Relaxed structures from a DFT study of tmeda adsorbed on Si-terminated NiSi2(111) precovered with 5.2 Cl per nm²

They can include metastable forms and reference structures, such as a clean host or a free molecule. Learned potentials proposed many of the starting structures, and made any amorphous part.

A slab (C6Cl6H16N2Ni36Si72), relaxed in rev-vdW-DF2 with the first 54 atoms held:
138
Lattice="11.5344 0 0 -5.7672 9.9891 0 0 0 30" pbc="T T F"
Si 0 2.22 6
Si 3.845 2.22 6
Si 7.69 2.22 6
Si -1.922 5.55 6
Si 1.922 5.55 6
Si 5.767 5.55 6
Si -3.845 8.879 6
Si 0 8.879 6
Si 3.845 8.879 6
Ni 1.922 1.11 6.785
Ni 5.767 1.11 6.785
Ni 9.612 1.11 6.785
Ni 0 4.44 6.785
Ni 3.845 4.44 6.785
Ni 7.69 4.44 6.785
Ni -1.922 7.769 6.785
Ni 1.922 7.769 6.785
Ni 5.767 7.769 6.785
Si 0 0 7.57
Si 3.845 0 7.57
Si 7.69 0 7.57
Si -1.922 3.33 7.57
Si 1.922 3.33 7.57
Si 5.767 3.33 7.57
Si -3.845 6.659 7.57
Si 0 6.659 7.57
Si 3.845 6.659 7.57
Si 1.922 1.11 9.139
Si 5.767 1.11 9.139
Si 9.612 1.11 9.139
Si 0 4.44 9.139
Si 3.845 4.44 9.139
Si 7.69 4.44 9.139
Si -1.922 7.769 9.139
Si 1.922 7.769 9.139
Si 5.767 7.769 9.139
Ni 0 0 9.924
Ni 3.845 0 9.924
Ni 7.69 0 9.924
Ni -1.922 3.33 9.924
Ni 1.922 3.33 9.924
Ni 5.767 3.33 9.924
Ni -3.845 6.659 9.924
Ni 0 6.659 9.924
Ni 3.845 6.659 9.924
Si 0 2.22 10.709
Si 3.845 2.22 10.709
Si 7.69 2.22 10.709
Si -1.922 5.55 10.709
Si 1.922 5.55 10.709
Si 5.767 5.55 10.709
Si -3.845 8.879 10.709
Si 0 8.879 10.709
Si 3.845 8.879 10.709
Si -1.886 3.31 12.295
Si 1.95 3.309 12.287
Si 5.792 3.313 12.302
Si -3.817 6.644 12.301
Si 0.037 6.64 12.283
Si 3.867 6.639 12.291
Si -5.74 9.971 12.286
Si -1.893 9.977 12.293
Si 1.95 9.972 12.291
Ni 0.034 2.195 13.044
Ni 3.87 2.208 13.034
Ni 7.723 2.2 13.04
Ni -1.875 5.532 13.03
Ni 1.951 5.524 13.041
Ni 5.784 5.53 13.042
Ni -3.813 8.872 13.04
Ni 0.036 8.856 13.033
Ni 3.868 8.861 13.035
Si 5.789 1.092 13.825
Si 7.723 4.429 13.798
Si -1.891 7.755 13.832
Si 5.795 7.755 13.834
Si 1.96 1.1 13.889
Si 9.647 1.088 13.852
Si 0.039 4.408 13.873
Si 3.866 4.418 13.901
Si 1.958 7.742 13.854
Si 0.062 2.177 15.479
Si 3.888 2.196 15.505
Si 7.739 2.195 15.508
Si -1.856 5.52 15.463
Si 1.96 5.505 15.477
Si 5.797 5.519 15.518
Si 0.06 8.848 15.464
Si 3.892 8.846 15.469
Si -3.791 8.865 15.481
Ni 7.743 4.429 16.035
Ni 5.816 1.081 16.073
Ni 9.664 1.078 16.122
Ni -1.863 7.739 16.089
Ni 1.977 7.723 16.122
Ni 5.82 7.747 16.094
Ni 1.982 1.093 16.184
Ni 0.051 4.388 16.155
Ni 3.872 4.403 16.185
Si -1.9 3.312 16.948
Si -3.786 6.635 16.94
Si 0.041 6.64 16.912
Si -5.733 9.943 16.926
Si 5.848 3.3 16.961
Si 3.904 6.644 16.999
Si -1.847 9.942 16.971
Si 1.96 9.952 16.97
Si 1.945 3.311 17.083
H 0.135 2.037 18.972
Cl 6.203 3.277 19.026
Cl -3.776 6.648 19.035
N 1.8 3.316 19.142
Cl 9.459 3.359 19.055
Cl 4.046 6.838 19.106
Cl -1.713 9.784 19.077
Cl 1.91 9.905 19.061
H 1.699 5.428 19.195
H 1.691 1.233 19.291
H 3.685 2.375 19.326
H 3.719 4.17 19.313
H 0.106 4.598 19.279
C 1.055 2.085 19.569
C 1.149 4.572 19.605
C 3.186 3.285 19.67
H 4.975 9.958 19.73
H -4.18 9.312 20.497
H 1.198 4.622 20.704
C 10.576 0.235 20.804
H 9.802 1.013 20.84
H 3.173 3.298 20.77
C 0.692 2.008 21.069
H -0.115 2.726 21.289
H 4.426 9.318 21.297
N 0.241 0.688 21.48
C -4.489 9.657 21.505
H 1.559 2.274 21.694
H 2.167 0.049 22.029
H -4.864 8.778 22.05

A slab (C6Cl6H16N2Ni36Si72), relaxed in rev-vdW-DF2 with the first 54 atoms held:
138
Lattice="11.5344 0 0 -5.7672 9.9891 0 0 0 30" pbc="T T F"
Si 0 2.22 6
Si 3.845 2.22 6
Si 7.69 2.22 6
Si -1.922 5.55 6
Si 1.922 5.55 6
Si 5.767 5.55 6
Si -3.845 8.879 6
Si 0 8.879 6
Si 3.845 8.879 6
Ni 1.922 1.11 6.785
Ni 5.767 1.11 6.785
Ni 9.612 1.11 6.785
Ni 0 4.44 6.785
Ni 3.845 4.44 6.785
Ni 7.69 4.44 6.785
Ni -1.922 7.769 6.785
Ni 1.922 7.769 6.785
Ni 5.767 7.769 6.785
Si 0 0 7.57
Si 3.845 0 7.57
Si 7.69 0 7.57
Si -1.922 3.33 7.57
Si 1.922 3.33 7.57
Si 5.767 3.33 7.57
Si -3.845 6.659 7.57
Si 0 6.659 7.57
Si 3.845 6.659 7.57
Si 1.922 1.11 9.139
Si 5.767 1.11 9.139
Si 9.612 1.11 9.139
Si 0 4.44 9.139
Si 3.845 4.44 9.139
Si 7.69 4.44 9.139
Si -1.922 7.769 9.139
Si 1.922 7.769 9.139
Si 5.767 7.769 9.139
Ni 0 0 9.924
Ni 3.845 0 9.924
Ni 7.69 0 9.924
Ni -1.922 3.33 9.924
Ni 1.922 3.33 9.924
Ni 5.767 3.33 9.924
Ni -3.845 6.659 9.924
Ni 0 6.659 9.924
Ni 3.845 6.659 9.924
Si 0 2.22 10.709
Si 3.845 2.22 10.709
Si 7.69 2.22 10.709
Si -1.922 5.55 10.709
Si 1.922 5.55 10.709
Si 5.767 5.55 10.709
Si -3.845 8.879 10.709
Si 0 8.879 10.709
Si 3.845 8.879 10.709
Si -1.89 3.312 12.304
Si 1.966 3.307 12.295
Si 5.793 3.307 12.286
Si -3.826 6.635 12.293
Si 3.874 6.642 12.28
Si 0.019 6.654 12.303
Si -5.722 9.963 12.293
Si -1.893 9.971 12.292
Si 1.951 9.979 12.293
Ni 0.051 2.187 13.039
Ni 3.885 2.193 13.046
Ni 7.715 2.209 13.034
Ni -1.91 5.538 13.046
Ni 1.96 5.534 13.027
Ni 5.78 5.522 13.04
Ni -3.804 8.847 13.042
Ni 0.029 8.881 13.045
Ni 3.888 8.859 13.024
Si 9.639 1.093 13.809
Si 0.028 4.422 13.774
Si 5.811 7.743 13.845
Si 1.952 7.761 13.812
Si 1.977 1.072 13.881
Si 5.804 1.102 13.923
Si 3.87 4.401 13.876
Si 7.702 4.423 13.882
Si -1.879 7.759 13.9
Si 1.957 5.527 15.443
Si 3.916 8.858 15.44
Si 0.08 2.167 15.495
Si 3.912 2.176 15.5
Si 7.739 2.205 15.491
Si -1.902 5.529 15.515
Si 5.775 5.503 15.462
Si -3.772 8.829 15.499
Si 0.052 8.892 15.511
Ni 0.026 4.401 16.005
Ni 9.678 1.088 16.052
Ni 5.828 7.721 16.114
Ni 1.981 7.76 16.062
Ni 2.01 1.043 16.16
Ni 5.834 1.115 16.233
Ni 3.852 4.389 16.166
Ni 7.694 4.421 16.162
Ni -1.839 7.755 16.191
Si -1.874 3.299 16.928
Si 1.896 3.288 16.947
Si 0.104 6.586 16.93
Si 3.877 6.656 16.864
Si -3.789 6.634 16.995
Si -5.731 9.949 16.965
Si 2.038 9.954 16.962
Si 5.792 3.362 17.083
Si -1.852 9.972 17.11
H 3.745 2.447 18.706
H 5.969 0.996 18.957
Cl 1.462 3.2 19.029
Cl -1.761 3.312 19.024
Cl 0.556 6.224 18.97
H 3.82 4.86 19.106
Cl -3.774 6.694 19.149
H 0.026 8.68 19.113
Cl 2.339 9.76 19.069
Cl 5.605 9.855 19.057
N 5.461 3.518 19.192
H 5.437 5.645 19.185
N 4.167 0.009 19.254
H -1.58 7.89 19.255
C 4.486 2.447 19.515
C 4.822 4.813 19.545
C 5.112 1.082 19.632
C -0.953 8.718 19.592
H 2.329 0.995 19.688
H 7.256 2.474 19.672
H 7.347 4.245 19.776
H -3.47 9.208 19.795
C 2.893 0.112 19.998
C 6.714 3.376 19.97
H 3.949 2.732 20.435
H 4.74 4.873 20.644
H 5.469 0.878 20.657
H -0.811 8.65 20.685
H 6.472 3.33 21.046
H 3.113 0.162 21.08

A slab (C6Cl6H16N2Ni36Si72), relaxed in rev-vdW-DF2 with the first 54 atoms held:
138
Lattice="11.5344 0 0 -5.7672 9.9891 0 0 0 30" pbc="T T F"
Si 0 2.22 6
Si 3.845 2.22 6
Si 7.69 2.22 6
Si -1.922 5.55 6
Si 1.922 5.55 6
Si 5.767 5.55 6
Si -3.845 8.879 6
Si 0 8.879 6
Si 3.845 8.879 6
Ni 1.922 1.11 6.785
Ni 5.767 1.11 6.785
Ni 9.612 1.11 6.785
Ni 0 4.44 6.785
Ni 3.845 4.44 6.785
Ni 7.69 4.44 6.785
Ni -1.922 7.769 6.785
Ni 1.922 7.769 6.785
Ni 5.767 7.769 6.785
Si 0 0 7.57
Si 3.845 0 7.57
Si 7.69 0 7.57
Si -1.922 3.33 7.57
Si 1.922 3.33 7.57
Si 5.767 3.33 7.57
Si -3.845 6.659 7.57
Si 0 6.659 7.57
Si 3.845 6.659 7.57
Si 1.922 1.11 9.139
Si 5.767 1.11 9.139
Si 9.612 1.11 9.139
Si 0 4.44 9.139
Si 3.845 4.44 9.139
Si 7.69 4.44 9.139
Si -1.922 7.769 9.139
Si 1.922 7.769 9.139
Si 5.767 7.769 9.139
Ni 0 0 9.924
Ni 3.845 0 9.924
Ni 7.69 0 9.924
Ni -1.922 3.33 9.924
Ni 1.922 3.33 9.924
Ni 5.767 3.33 9.924
Ni -3.845 6.659 9.924
Ni 0 6.659 9.924
Ni 3.845 6.659 9.924
Si 0 2.22 10.709
Si 3.845 2.22 10.709
Si 7.69 2.22 10.709
Si -1.922 5.55 10.709
Si 1.922 5.55 10.709
Si 5.767 5.55 10.709
Si -3.845 8.879 10.709
Si 0 8.879 10.709
Si 3.845 8.879 10.709
Si -1.895 3.322 12.29
Si 1.95 3.316 12.302
Si 5.796 3.315 12.291
Si -3.811 6.639 12.284
Si 0.032 6.644 12.287
Si 3.871 6.64 12.293
Si -5.74 9.974 12.3
Si -1.887 9.967 12.296
Si 1.952 9.975 12.287
Ni 0.023 2.217 13.043
Ni 3.88 2.202 13.04
Ni 7.718 2.21 13.035
Ni -1.888 5.539 13.042
Ni 1.948 5.531 13.033
Ni 5.805 5.531 13.033
Ni -3.806 8.85 13.032
Ni 0.04 8.859 13.042
Ni 3.868 8.857 13.039
Si 1.947 1.09 13.798
Si 5.804 1.089 13.848
Si 9.637 1.095 13.839
Si 3.874 4.43 13.834
Si 5.795 7.75 13.834
Si 0.03 4.434 13.9
Si 7.73 4.423 13.86
Si 1.953 7.74 13.886
Si -1.876 7.753 13.875
Si 0.039 2.214 15.518
Si 3.895 2.191 15.51
Si 7.739 2.199 15.469
Si -1.87 5.54 15.478
Si 1.969 5.519 15.502
Si 5.824 5.516 15.467
Si -3.786 8.842 15.465
Si 0.071 8.84 15.478
Si 3.886 8.841 15.48
Ni 1.957 1.078 16.034
Ni 5.822 1.075 16.113
Ni 9.657 1.079 16.1
Ni 3.9 4.412 16.084
Ni 7.754 4.415 16.131
Ni 5.825 7.737 16.09
Ni 0.043 4.437 16.184
Ni 1.972 7.72 16.177
Ni -1.854 7.753 16.158
Si -3.808 6.634 16.915
Si -5.716 9.955 16.94
Si -1.898 9.986 16.945
Si 1.98 9.984 16.921
Si -1.878 3.29 17.007
Si 1.985 3.283 16.967
Si 5.821 3.305 16.984
Si 3.926 6.62 16.98
Si 0.028 6.642 17.079
H 0.195 8.898 18.789
Cl 3.726 0.17 19.044
Cl 2.154 3.024 19.038
Cl -5.706 9.94 19.034
Cl 9.578 3.099 19.117
Cl 5.855 3.28 19.075
Cl 4.142 6.6 19.09
N -0.045 6.832 19.136
H -2.015 7.636 19.231
H 1.682 8.004 19.173
H -1.909 5.841 19.268
H 1.725 5.696 19.374
C 0.626 8.133 19.447
H 0.195 4.765 19.473
C -1.454 6.779 19.612
C 0.695 5.699 19.742
H 3.127 8.951 20.439
H -1.462 6.788 20.713
H 0.703 5.805 20.838
C 0.521 8.672 20.875
N 1.301 9.903 20.919
H 9.038 0.623 21.039
H -0.527 8.916 21.102
C 2.718 9.67 21.162
H 5.48 1.125 21.569
H 0.866 7.932 21.632
H 7.102 1.834 21.747
C 6.523 0.903 21.834
H 2.908 9.277 22.187
H 6.56 0.571 22.897

A slab (C6Cl6H16N2Ni36Si72), relaxed in rev-vdW-DF2 with the first 54 atoms held:
138
Lattice="11.5344 0 0 -5.7672 9.9891 0 0 0 30" pbc="T T F"
Si 0 2.22 6
Si 3.845 2.22 6
Si 7.69 2.22 6
Si -1.922 5.55 6
Si 1.922 5.55 6
Si 5.767 5.55 6
Si -3.845 8.879 6
Si 0 8.879 6
Si 3.845 8.879 6
Ni 1.922 1.11 6.785
Ni 5.767 1.11 6.785
Ni 9.612 1.11 6.785
Ni 0 4.44 6.785
Ni 3.845 4.44 6.785
Ni 7.69 4.44 6.785
Ni -1.922 7.769 6.785
Ni 1.922 7.769 6.785
Ni 5.767 7.769 6.785
Si 0 0 7.57
Si 3.845 0 7.57
Si 7.69 0 7.57
Si -1.922 3.33 7.57
Si 1.922 3.33 7.57
Si 5.767 3.33 7.57
Si -3.845 6.659 7.57
Si 0 6.659 7.57
Si 3.845 6.659 7.57
Si 1.922 1.11 9.139
Si 5.767 1.11 9.139
Si 9.612 1.11 9.139
Si 0 4.44 9.139
Si 3.845 4.44 9.139
Si 7.69 4.44 9.139
Si -1.922 7.769 9.139
Si 1.922 7.769 9.139
Si 5.767 7.769 9.139
Ni 0 0 9.924
Ni 3.845 0 9.924
Ni 7.69 0 9.924
Ni -1.922 3.33 9.924
Ni 1.922 3.33 9.924
Ni 5.767 3.33 9.924
Ni -3.845 6.659 9.924
Ni 0 6.659 9.924
Ni 3.845 6.659 9.924
Si 0 2.22 10.709
Si 3.845 2.22 10.709
Si 7.69 2.22 10.709
Si -1.922 5.55 10.709
Si 1.922 5.55 10.709
Si 5.767 5.55 10.709
Si -3.845 8.879 10.709
Si 0 8.879 10.709
Si 3.845 8.879 10.709
Si 3.873 0 12.287
Si -1.894 3.307 12.301
Si 1.96 3.315 12.282
Si 5.794 3.314 12.288
Si -3.813 6.639 12.299
Si 3.88 6.636 12.293
Si 0.017 6.65 12.301
Si -5.72 9.96 12.293
Si 1.948 9.973 12.294
Ni 0.055 2.184 13.027
Ni 7.705 2.2 13.034
Ni 1.959 5.533 13.032
Ni 5.799 5.526 13.036
Ni -3.792 8.858 13.042
Ni 0.016 8.883 13.025
Ni 3.884 8.856 13.034
Ni 3.876 2.219 13.059
Ni -1.902 5.527 13.054
Si 9.643 1.101 13.789
Si 0.035 4.412 13.793
Si 5.817 7.746 13.828
Si 1.937 7.762 13.8
Si 1.977 1.079 13.886
Si 5.788 1.1 13.905
Si 3.884 4.434 13.89
Si 7.71 4.416 13.892
Si -1.879 7.747 13.898
Si 0.083 2.155 15.452
Si 3.897 2.228 15.484
Si 7.726 2.187 15.487
Si -1.878 5.5 15.521
Si 1.965 5.535 15.452
Si 5.822 5.521 15.495
Si -3.755 8.839 15.501
Si 3.905 8.849 15.477
Si 0.023 8.888 15.48
Ni 9.671 1.087 16.025
Ni 0.061 4.368 16.034
Ni 1.941 7.775 16.04
Ni 5.848 7.743 16.08
Ni 2.019 1.057 16.184
Ni 5.794 1.109 16.201
Ni 7.715 4.39 16.179
Ni 3.893 4.454 16.188
Ni -1.843 7.723 16.191
Si -1.85 3.278 16.944
Si 1.956 3.304 16.897
Si 3.866 6.731 16.944
Si -5.731 9.965 16.942
Si 2.005 9.975 16.927
Si -3.791 6.623 16.996
Si 0.11 6.565 16.952
Si 5.797 3.315 17.079
Si -1.854 9.937 17.078
H 3.659 2.417 18.744
Cl 8.067 0.067 19.032
Cl 11.361 0.069 19.029
H 5.895 0.91 18.952
Cl -1.597 3.283 19.036
Cl 0.487 6.007 18.981
Cl 3.713 7.262 18.98
H 3.891 4.736 19.066
H 5.53 5.468 19.125
H -0.004 8.6 19.106
N 5.47 3.366 19.174
Cl -3.817 6.635 19.151
H -1.601 7.783 19.2
N -1.659 9.896 19.216
C 4.438 2.359 19.525
C 4.888 4.675 19.508
H 2.29 0.922 19.626
C 5.032 0.98 19.619
H 7.273 2.309 19.636
C -0.999 8.619 19.559
H 7.365 4.081 19.728
H -3.561 9.137 19.701
C 2.824 0.018 19.934
C 6.735 3.211 19.936
H 3.966 2.669 20.474
H 5.386 0.762 20.643
H 4.812 4.776 20.604
H -0.886 8.548 20.655
H 3.019 0.045 21.021
H 6.507 3.176 21.016

A slab (C6Cl6H16N2Ni36Si72), relaxed in rev-vdW-DF2 with the first 54 atoms held:
138
Lattice="11.5344 0 0 -5.7672 9.9891 0 0 0 30" pbc="T T F"
Si 0 2.22 6
Si 3.845 2.22 6
Si 7.69 2.22 6
Si -1.922 5.55 6
Si 1.922 5.55 6
Si 5.767 5.55 6
Si -3.845 8.879 6
Si 0 8.879 6
Si 3.845 8.879 6
Ni 1.922 1.11 6.785
Ni 5.767 1.11 6.785
Ni 9.612 1.11 6.785
Ni 0 4.44 6.785
Ni 3.845 4.44 6.785
Ni 7.69 4.44 6.785
Ni -1.922 7.769 6.785
Ni 1.922 7.769 6.785
Ni 5.767 7.769 6.785
Si 0 0 7.57
Si 3.845 0 7.57
Si 7.69 0 7.57
Si -1.922 3.33 7.57
Si 1.922 3.33 7.57
Si 5.767 3.33 7.57
Si -3.845 6.659 7.57
Si 0 6.659 7.57
Si 3.845 6.659 7.57
Si 1.922 1.11 9.139
Si 5.767 1.11 9.139
Si 9.612 1.11 9.139
Si 0 4.44 9.139
Si 3.845 4.44 9.139
Si 7.69 4.44 9.139
Si -1.922 7.769 9.139
Si 1.922 7.769 9.139
Si 5.767 7.769 9.139
Ni 0 0 9.924
Ni 3.845 0 9.924
Ni 7.69 0 9.924
Ni -1.922 3.33 9.924
Ni 1.922 3.33 9.924
Ni 5.767 3.33 9.924
Ni -3.845 6.659 9.924
Ni 0 6.659 9.924
Ni 3.845 6.659 9.924
Si 0 2.22 10.709
Si 3.845 2.22 10.709
Si 7.69 2.22 10.709
Si -1.922 5.55 10.709
Si 1.922 5.55 10.709
Si 5.767 5.55 10.709
Si -3.845 8.879 10.709
Si 0 8.879 10.709
Si 3.845 8.879 10.709
Si -1.892 3.312 12.288
Si 1.945 3.306 12.299
Si 5.798 3.314 12.302
Si -3.801 6.638 12.297
Si 0.028 6.64 12.293
Si 3.873 6.639 12.301
Si -5.738 9.969 12.283
Si -1.894 9.971 12.291
Si 1.947 9.981 12.282
Ni 0.025 2.192 13.039
Ni 3.874 2.194 13.043
Ni 7.722 2.209 13.044
Ni -1.88 5.525 13.036
Ni 1.941 5.524 13.045
Ni 5.815 5.536 13.042
Ni -3.809 8.859 13.036
Ni 0.03 8.863 13.029
Ni 3.868 8.87 13.03
Si 5.802 1.092 13.847
Si 3.88 4.423 13.799
Si -1.888 7.743 13.849
Si 1.948 7.748 13.832
Si 5.796 7.759 13.824
Si 1.951 1.09 13.855
Si 9.639 1.098 13.867
Si 0.025 4.403 13.897
Si 7.737 4.423 13.894
Si 3.882 8.861 15.437
Si 0.04 2.167 15.468
Si 3.897 2.186 15.509
Si 7.75 2.202 15.479
Si -1.854 5.507 15.51
Si 1.959 5.499 15.52
Si 5.847 5.529 15.517
Si -3.788 8.842 15.477
Si 0.039 8.849 15.46
Ni 3.917 4.419 16.036
Ni 1.974 1.073 16.125
Ni 5.827 1.085 16.113
Ni -1.864 7.728 16.104
Ni 1.96 7.729 16.092
Ni 5.803 7.758 16.077
Ni 9.653 1.08 16.159
Ni 0.044 4.365 16.181
Ni 7.766 4.416 16.177
Si 3.893 6.636 16.928
Si 1.943 9.922 16.882
Si -5.713 9.953 16.917
Si 2.02 3.297 16.97
Si 5.815 3.313 16.968
Si 0.051 6.622 16.995
Si -3.806 6.676 17
Si -1.863 9.947 16.991
Si -1.888 3.271 17.067
H 7.865 1.866 18.934
Cl 2.45 3.34 19.026
Cl 3.881 6.643 19.021
H 9.395 0.979 19.102
H -0.065 2.074 19.055
N 9.594 3.054 19.108
Cl 5.698 3.327 19.078
Cl 0.137 6.706 19.108
Cl -4.03 7.072 19.063
Cl -1.822 9.981 19.085
H -0.01 3.85 19.32
H -1.966 5.153 19.333
H 7.957 4.367 19.386
C 8.817 1.832 19.483
C -0.538 2.926 19.562
H 1.891 9.321 19.605
C 9.003 4.286 19.689
H 4.444 9.447 20.358
H -0.497 2.766 20.65
C 1.677 9.486 20.692
H 6.482 0.024 20.765
H 9.072 4.251 20.787
C 8.539 1.645 20.994
H 1.573 8.49 21.145
H 7.579 2.123 21.25
N 8.477 0.245 21.384
C 4.001 9.566 21.373
H 9.318 2.125 21.605
H 3.889 8.556 21.791
H 10.481 0.135 21.998
